Formula & Space group & System & Method & Remark & ⁹¹Zr isotropic hyperfine coupling constant [MHz] \\
\hline
monoclinic ZrO2 & P21/c & Ga on Zr's site next to Ta on Zr's site, charge -1, spin 1/2, about C1 symmetry, nucleus: Zr with 7 O at 2.04 to 2.28 Å, 3.42 Å from the atom with the most spin & r2SCAN on HSE06 geometries & hardly checked against measurements for such a metal; the isotropic part is numerically unsure by about 3 MHz; the isotropic part lacks core polarization; in a test radical the isotropic part was over 25% off the all-electron value & -10.4 \\
HfZrO4 & Pc & substitutional carbon impurity at the oxygen site next to a substitutional tungsten impurity at the hafnium site, polar orthorhombic phase, Hf and Zr in alternate (001) planes, charge -1, spin 1/2, on the O site with 1 Hf and 2 Zr at a mean 2.11 Å, about C1 symmetry, nucleus: Zr with 7 O at 2.04 to 2.24 Å, 3.41 Å from the atom with the most spin & PBEsol on HSE06 geometries & hardly checked against measurements for such a metal; the isotropic part is numerically unsure by about 3 MHz; the isotropic part lacks core polarization & -17.1 \\